First-principles data

crystal; space group; system; functional; remark; surface formation energy [J m⁻²]
PtAu3; R-3m; (11-20) surface, 7.1 Å thick film; PBEsol; -; 1.51
SrLa2; I4/mmm; (110) surface, 5.3 Å thick film; PBEsol; -; 0.68
GeO2; C2/m; (001) surface, 15.1 Å thick film; HISS; doubtful: it includes the strain energy of another functional's geometry; 0.68
Rb3CoH6; Fm-3m; (110) surface, 8.9 Å thick film; PBEsol; -; 0.40
MgRhNiIn; F-43m; (110) surface, 8.8 Å thick film; r2SCAN+rVV10; -; 1.60
ScPo; P63/mmc; (11-20) surface, 6.0 Å film; PET-MAD-S 1.6 (machine-learned potential); -; 0.44
BaCuCrTe3; P21/m; (010) surface, 6.3 Å film; r2SCAN+rVV10; doubtful: it includes the strain energy of another functional's geometry; 0.65
Ti5AlPb2; I4/mcm; (101) surface, 9.3 Å thick film; PBEsol; -; 1.70